Computed values

When the titanium tin oxide Ti<sub>2</sub>SnO<sub>6</sub> (C2/c) is calculated with HSE06, on the structure from r2SCAN, the HSE06 electronic dielectric constant is 4.95.

We ran HSE06, on the structure from r2SCAN+rVV10 on the niobium molybdenum oxide Nb<sub>2</sub>MoO<sub>8</sub> (P2<sub>1</sub>/c) and found that its HSE06 electronic dielectric constant is 6.64.

When gamma-SeO2 (Pmc21) is calculated with HSE06, on the structure from r2SCAN+rVV10, the HSE06 electronic dielectric constant is 3.78.

When the lanthanum titanium oxide La<sub>2</sub>Ti<sub>4</sub>O<sub>11</sub> (P6<sub>3</sub>) is calculated with HSE06, on the structure from r2SCAN, the HSE06 electronic dielectric constant is 5.64.

We ran HSE06, on the structure from r2SCAN on LiBO<sub>2</sub> (R-3c) and found that its HSE06 electronic dielectric constant is 2.55.

When SbAsTe<sub>2</sub>S (P3m1) is calculated with HSE06, on the structure from r2SCAN+rVV10, the HSE06 electronic dielectric constant is 23.25.

When Ba<sub>2</sub>Zn<sub>2</sub>ClF<sub>7</sub> (P2<sub>1</sub>/m) is calculated with HSE06, on the structure from r2SCAN, the HSE06 electronic dielectric constant is 2.49.

We ran HSE06, on the structure from r2SCAN on the cesium zinc fluoride CsZnF<sub>3</sub> (P6<sub>3</sub>/mmc) and found that its HSE06 electronic dielectric constant is 2.45.